DFT results

1. CaAgIn (Imm2, No. 44): r²SCAN electric field gradient V<sub>zz</sub> at Ag 8.60 ×10²¹ V/m², η<sub>Q</sub>(Ag) 0.31, electric field gradient V<sub>zz</sub> at In 3.45 ×10²¹ V/m², η<sub>Q</sub>(In) 0.69, magnitude of C<sub>Q</sub>(In) 64.3 MHz, highest NQR transition frequency for In 10.3 MHz
2. BaRh4Sb12 (Im-3): r2SCAN+rVV10 electric field gradient V<sub>zz</sub> at Ba 0.00 ×10²¹ V/m², electric field gradient V<sub>zz</sub> at Rh -1.67 ×10²¹ V/m², η<sub>Q</sub>(Rh) 0.00, electric field gradient V<sub>zz</sub> at Sb -13.2 ×10²¹ V/m², η<sub>Q</sub>(Sb) 0.46, magnitude of C<sub>Q</sub>(Sb) 173 MHz
3. NiBr2 (R-3m): r2SCAN+U+rVV10 electric field gradient V<sub>zz</sub> at Ni 0.30 ×10²¹ V/m², η<sub>Q</sub>(Ni) 0.00, magnitude of C<sub>Q</sub>(Ni) 1.17 MHz, highest NQR transition frequency for Ni 0.585 MHz, electric field gradient V<sub>zz</sub> at Br -5.16 ×10²¹ V/m², η<sub>Q</sub>(Br) 0.00
4. SrCoAuP (P4/nmm): r²SCAN electric field gradient V<sub>zz</sub> at Sr -6.43 ×10²¹ V/m², η<sub>Q</sub>(Sr) 0.00, magnitude of C<sub>Q</sub>(Sr) 47.5 MHz, highest NQR transition frequency for Sr 7.91 MHz, electric field gradient V<sub>zz</sub> at Co -2.60 ×10²¹ V/m², η<sub>Q</sub>(Co) 0.00